Calculated properties

DFT-PBEsol gives a neutral Zr vacancy (site 1 of 2) in Zr4TiZn (Cmmm) (36-atom cell) an average DOS within approximately ±0.4 eV of the Fermi level of 1.303 states/eV per atom. DFT-HSE06 predicts that HfSn4Ti6 (R-3m) (remark: doubtful: it includes the strain energy of another functional's geometry) has an E_f of -0.39 eV per atom. DFT-r2SCAN predicts that a substitutional silicon impurity at the platinum site in fluorite-type In2Pt (12.5% Si doping) has an a-axis length of 6.421 angstrom, a mean distance between the dopant and its 8 nearest neighbours of 2.848 angstrom and a relative change in volume per atom of 0.784 %. DFT-HSE06 predicts that a substitutional scandium impurity at the titanium site in MgO5TiZr (Cmc2_1) (substitution level 1/6) has a theoretical largest gap near E_F of 2.655 eV, a theoretical highest occupied to lowest unoccupied eigenvalue gap of 2.386 eV, a M_tot per cell of 1 μ_B and a maximum atom-resolved spin moment of 0.694 μ_B. r2SCAN-L predicts that Sc4Sb4SeS3 (I4mm) (remark: doubtful: it includes the strain energy of another functional's geometry) has a ScSbS–ScSbSe mixing energy (P4/nmm endmembers as reference) of 5.575 meV/atom. DFT-PBEsol gives Sb4Sc5Se (Immm) a lowest q = 0 optical phonon frequency ν_opt (minus sign if imaginary) of 52.10 1/cm. OFR2 gives ThSi2-type yttrium disilicide (I4_1/amd) an average DOS within approximately ±0.4 eV of the Fermi level of 0.433 states/eV per atom. DFT-HSE06 gives a neutral Si-on-Rh antisite in Rh2PdSi2 (P4/mbm) (30-atom cell, from the pure elements) (remark: doubtful: it includes the strain energy of another functional's geometry) an E_form of 3.18 eV. DFT-PBEsol gives a neutral vacant cadmium site in cadmium tin arsenide (CdSnAs2) (P-4m2) (32-atom cell, chemical potentials of the pure elements) (remark: doubtful) an E_form of 1.58 eV. DFT-HSE06 gives a neutral vacant silicon site in MnRuScSi2 (I-4m2) (25-site supercell) an average DOS within approximately ±0.4 eV of the Fermi level of 0.381 states/eV per atom, a near-E_F spin polarization of -3.41 %, a M_tot per cell of 16.57 μ_B and a maximum atom-resolved spin moment of 3.908 μ_B. HSE06+D3(BJ) gives a sheet of Ti2PS2 (R-3m) (2 layers) (remark: doubtful) a work function of 5.62 eV. MACE-MPA-0 (machine-learned potential) gives AlCuNb (I4mm) an E_f of -0.24 eV per atom. MS0 gives a (001)-oriented film of ClNdTe (thickness ≈ 8 Å) a net spin moment of 1.00 Bohr magnetons per atom. DFT-HSE06 predicts that the (100) surface of HfZn8 (I4/mmm) (8.3 Å film) has a theoretical band gap of 0.00 eV. MACE-MPA-0 (machine-learned potential) gives the Ag3Sn(100) surface (Imm2) (6.3 Å slab) a surface energy of 0.56 J/m2. DFT-r2SCAN gives the As2GaIn4P3(100) surface (Imm2) (4.1 Å slab) an E_vac − E_VBM of 5.56 eV. BEEF-vdW gives a neutral vacant gallium site in GaRu3Ti2 (P4/mmm) (24-site supercell) an average DOS within approximately ±0.4 eV of the Fermi level of 0.630 states/eV per atom. rVV10 gives an isolated sheet of HfSe3TeZr (C2/m) (1 monolayer) an E_f of -1.05 eV per atom. DFT-HSE06 predicts that the AuOY(100) surface (P4/nmm) (3.8 Å slab) has an E_vac − E_VBM of 5.90 eV. r2SCAN+D4 gives neutral interstitial bismuth in elpasolite cesium sodium bismuth chloride (30-site supercell) (remark: doubtful) a M_tot per cell of 0.333 μ_B and a maximum atom-resolved spin moment of 0.068 μ_B. HSEsol gives the (11-20) surface of KCrS2 (P-3m1) (7.2 Å film) a net spin moment of 0.75 Bohr magnetons per atom. DFT-PBEsol gives a (010) film of Ti3Ir2NiIn2Al (about 13 Å thick (on the ordered crystal's own axes), with Pb for the outermost In) a work function of 4.25 eV. DFT-HSE06 predicts that CrCuAl2 (P4/mmm) has an average DOS within approximately ±0.4 eV of the Fermi level of 0.301 states/eV per atom, a near-E_F spin polarization of 9.91 % and a maximum atom-resolved spin moment of 3.347 μ_B. DFT-HSE06 gives a (110) film of FePd2Zn (about 8 Å thick, with Ag for the outermost Zn) a work function of 4.36 eV. DFT-PBEsol gives AgAuIn2Ni6 (Cm) an average distance between Ag and its 15 nearest neighbours of 2.835 angstrom and an average distance between Au and its 15 nearest neighbours of 2.836 angstrom. DFT-HSE06 gives the BaInRh2(11-20) surface (R-3m) (4.6 Å slab) an average DOS within approximately ±0.2 eV of the Fermi level of 0.711 states/eV per atom. DFT-PBEsol predicts that CuFe2Rh3 (P-3m1) has a C13 of 138.6 GPa, a C33 of 383.0 GPa, a C44 of 58.43 GPa, a maximum atom-resolved spin moment of 3.175 μ_B, a ν_VRH of 0.359 and a polycrystalline P-wave velocity of 5.466 km s⁻¹. DFT-HSE06 predicts that CuRhSi2Zr (I-4m2) has a theoretical band gap of 0.00 eV. rMGGAC gives a (001) film of Cr2TeO6 (about 9 Å thick) an E_vac − E_CBM of 5.96 eV. HSE06+D3 predicts that AlGaSe3 (Cmc2_1) has an a-axis length of 3.775 angstrom, a unit-cell edge length b of 19.73 angstrom, a c lattice constant of 6.170 angstrom, a density ρ of 4.824 g/cm^3, a ⟨d_NN⟩ of 2.409 angstrom and an average distance between Al and its 6 nearest neighbours of 2.574 angstrom. PBEsol+DMFT predicts that the AuMg2Rh(110) surface (Fm-3m) (4.5 Å slab) has a theoretical band gap of 0.00 eV. TM gives a substitutional antimony impurity at the scandium site in discandium carbide (Sc2C) (P-3m1) (substitution level 1/18) an average DOS within approximately ±0.4 eV of the Fermi level of 0.757 states/eV per atom.